First-principles data

Crystal	Symmetry	System	Functional	Remark	Result	experiment
zinc-blende BP	F-43m, #216	Na_i center, in the q = +1 charge state	DFT-r2SCAN	-	distance between Na and its 4 nearest B neighbours 2.10 Å; Na–B bond-stretching force constant (4 nearest B neighbours) 8.0 eV/Å²; distance between Na and its 6 nearest P neighbours 2.38 Å; Na–P bond-stretching force constant (6 nearest P neighbours) 6.7 eV/Å²	-
isolated system of one neutral lithium atom and one neutral magnesium atom	-	state: lowest found, energy reference: free atoms	scalar-relativistic r²SCAN	not checked against measurements	V(r = 0.05 Å) 7508.8 eV; V(r = 0.07 Å) 4826.6 eV; V(r = 0.1 Å) 2908.1 eV; V(r = 0.125 Å) 2056.1 eV; V(r = 0.15 Å) 1516.1 eV; V(r = 0.2 Å) 900.9 eV	-
reaction Ni(CH2CHCH2)(Cp)* → Ni(CH2CHCH2)* + (Cp)* on Ni-terminated δ-Ni2Si(100) (axes b < a < c)	-	-	harmonic transition-state theory on optB88-vdW//rev-vdW-DF2	the same calculation in rev-vdW-DF2 missed its lab check on barriers; the saddle has no imaginary mode on a rigid slab	log10 of the rate constant of the forward reaction in s⁻¹ at 200 °C 10.8; log10 of the rate constant of the forward reaction in s⁻¹ at 300 °C 11.2; log10 of the rate constant of the forward reaction in s⁻¹ at 400 °C 11.6; log10(k_rev/s⁻¹) at 300 °C, per site at unit coverages 9.3; log10 of the reaction probability per incident gas molecule at 300 °C 0.0	-
TaCl5	C2/m, #12	-	RPBE//rev-vdW-DF2	not checked against measurements; has imaginary modes	heat of formation -1.29 eV atom⁻¹	formation enthalpy -859 kJ/mol (monoclinic, 298 K)